We ran PBE+D3(BJ) on a neutral Se-site vacancy (site 1 of 3) in ordered GaSe0.75S0.25 (space group Imm2, orthorhombic) (cell size N_atoms = 32) and found that its average outward relaxation of the first-neighbor shell around the defect is -0.087 angstrom and its largest displacement magnitude among host-lattice atoms is 0.491 angstrom.
When a neutral N vacancy (site 5 of 6) in InAlN2 (space group P3m1) (36-atom cell) is calculated with PBE (remark: doubtful), the total spin magnetic moment of the cell is 0.118 μB and the maximum local spin moment is 0.009 μB.
When CsRb5O2Br2 (space group I4/mmm) is calculated with MACE-MPA-0 (machine-learned potential), the atomic volume is 35.2 Å3/atom.
When a thin (110)-oriented layer of GaSb (film thickness ~9 Å) is calculated with HSE06@PBE, the computed lowest direct band-gap energy E_dir is 1.599 eV.
When Al2CuRu(110) (space group Cmme, orthorhombic) (film 4.3 angstroms in thickness) is calculated with PBEsol, the surface energy per unit area is 1.80 J m⁻².
We ran SevenNet-l3i5 (machine-learned potential) on AlZnScO4 (space group Cm, monoclinic) and found that its atomic volume is 11.7 Å3/atom.
When the (110) surface of B2 RuTi (space group Pm-3m) (10.9 Å film) is calculated with revPBE (remark: doubtful: it includes the strain energy of another functional's geometry), the surface energy per unit area is 2.48 J m⁻².
We ran PW91 on GePb2 (space group I-4m2) (remark: doubtful: it includes the strain energy of another functional's geometry) and found that its ΔEf is 0.25 eV/atom.
We ran PBE on TiNi (space group P21/m, monoclinic) (at a (010) biaxial strain of -1.5%) and found that its near-Fermi-level density of states (DOS, window half-width ≈ 0.4 eV) is 0.930 states/eV per atom.
When GaPN2O(010) (space group Cm, monoclinic) (film 8.8 angstroms in thickness) is calculated with PBEsol, the E_vac − E_VBM is 7.18 eV.
When Y substituting for Zr in NbZrO4 (space group P-4m2, tetragonal) (1-in-4 replacement) is calculated with PET-OMat-S (machine-learned potential), the substitutional energy is -1.19 eV.
When GaAlZnSe4 (space group I-4, tetragonal) is calculated with PBEsol, the C33 is 67.54 GPa, the C44 is 36.12 GPa, the ω_max(Γ) of the simulation cell is 365.3 1/cm, the ZnAl2Se4–ZnGa2Se4 mixing energy (I-4 endmembers as reference) is 1.594 meV/atom, the ν_VRH is 0.247 and the polycrystalline longitudinal sound velocity is 3.993 km s⁻¹.